Ag2TeS (Cmc21) by r2SCAN+rVV10 → elastic shear modulus 8.8 GPa, Young's modulus 24.9 GPa, Poisson ratio 0.42, ρ_calc 6.43 g/cm^3, inverse volume compressibility 47.1 GPa, universal elastic anisotropy index 7.5
Sc3SbSe2 (C2/c, monoclinic) by r2SCAN → second-order elastic constant C46 22.6 GPa
Li3AgSe2 (Ibam, orthorhombic) by r2SCAN → c-axis hole effective mass 0.48 m_e, effective hole mass parallel to a 0.93 m_e, hole effective mass along the b axis 0.97 m_e
CuGeSbO5 (C2/c) by r2SCAN → Cu-site V_zz 7.10 ×10²¹ V/m², asymmetry parameter η of the Cu EFG tensor 0.72, size of the Cu NMR quadrupolar coupling C_Q 37.7 MHz, highest nuclear quadrupole resonance frequency of copper 20.5 MHz, Ge-site V_zz 4.85 ×10²¹ V/m², asymmetry parameter η of the Ge EFG tensor 0.06
RbTl2TcBr8 (P2/m, monoclinic) by r2SCAN+rVV10 → size of the spin moment per technetium atom with spin-orbit interaction included 1.94 Bohr magnetons
TiCoPt6 (P4/mmm, tetragonal) by r2SCAN → Bader volume averaged over Ti sites 8.6 Å^3, Bader volume averaged over Co sites 10.0 Å^3, Bader volume averaged over Pt sites 16.6 Å^3
NiMnTeO6 (P42nm, tetragonal) by HSE06 → calculated E_gap 1.65 eV
Cu3Ga (Imm2, orthorhombic) by r2SCAN → real part ε_1 of the complex permittivity for 633 nm light -13, imaginary part of the dielectric function at 633 nm 11
Ba5Pt2O9 (P321, trigonal) by r2SCAN+SOC → spin splitting ΔE_VB 8 meV, spin-splitting parameter α of the valence band 0.08 eV Å, CB spin splitting 1 meV
Na2PdS2 (Immm) by r2SCAN shifted to the HSE06 gap → refractive index along the a axis at 589 nm 3.16, b-axis refractive index at 589 nm 3.03, index of refraction along c at a wavelength of 589 nm 2.06
AuBrF2 (Pnna, orthorhombic) by r2SCAN+rVV10 → atomic volume 18.6 A^3/atom
Tl3PbIn3Br8 (R-3m) by r2SCAN+rVV10 → 5s orbital population per In atom (occupied states) 1.9, In 5s-band center vs. VBM (occupied states) -2.69 eV, 5p orbital population per In atom (occupied states) 0.8, 4p orbital population per Br atom (occupied states) 5.4, Br 4p-band center vs. VBM (occupied states) -2.72 eV
zeta-V4C3 by r2SCAN → Bader volume averaged over V sites 9.2 Å^3, Bader volume averaged over C sites 10.5 Å^3
CsAgZrTe3 (P21/m) by r2SCAN+rVV10 → Zr-site V_zz -4.74 ×10²¹ V/m², asymmetry parameter η of the Zr EFG tensor 0.13, size of the Zr NMR quadrupolar coupling C_Q 20.2 MHz, highest nuclear quadrupole resonance frequency of zirconium 6.03 MHz
Na4Ag3Br8 (C2/m) by r2SCAN+rVV10 → volume magnetization μ_0M 0.009 T, spin polarization P at the Fermi energy -38 %
Sn8Bi (I4/mmm, tetragonal) by r2SCAN → CIELAB lightness 94, CIE a* 2, CIELAB b* 0.00, chroma C* 2